Calculated properties

Q: What does OFR2 give for ordered TiSi0.75Ge0.25 in #12?
A: The near-Fermi-level density of states (DOS, window half-width ≈ 0.2 eV) is 0.548 states/eV per atom.

Q: What does optB88-vdW give for CuBi2VO6 in C2/m (on the lattice of CuBi2MnO6)?
A: The near-Fermi-level density of states (DOS, window half-width ≈ 0.2 eV) is 0.484 states/eV per atom, the spin polarisation in the vicinity of the Fermi level is 25.19 % and the maximum local spin moment is 0.565 μ_B.

Q: What does TM give for GaMn in #63?
A: The near-Fermi-level density of states (DOS, window half-width ≈ 0.2 eV) is 0.670 states/eV per atom, the average Fermi velocity is 4.113 10⁵ m/s, the spin polarisation in the vicinity of the Fermi level is -34.40 % and the maximum local spin moment is 3.158 μ_B.

Task: estimate the rev-vdW-DF2 result for Mo3CrV4 in #69.
Answer: near-Fermi-level density of states (DOS, window half-width ≈ 0.2 eV) 0.930 states/eV per atom